| Formula | Case | Functional | Remark | Intrinsic-atomic-orbital (IAO) charge of C (ground state) [e] |
|---|---|---|---|---|
| SiO2 on the polar faces of 4H-SiC (model 3) | C atom (bonded to 3 Si at 1.78 to 1.79 Å; 3.1 Å from the defect's centre; 0.8 Å into the 4H-SiC from the interface at the C face (000-1) of 4H-SiC) at a C dangling bond (backed by three Si) with added F (charge -2; 0.1 Å into the 4H-SiC from the interface at the C face (000-1) of 4H-SiC) in a stack | DFT-HSE06 | one small model of the interface | -1.19 |